Calculated properties

Crystal; Case; Method; r(Ba-C) [Å]
gaseous BaMe; name: methylbarium; ωB97X-D3(BJ); 2.600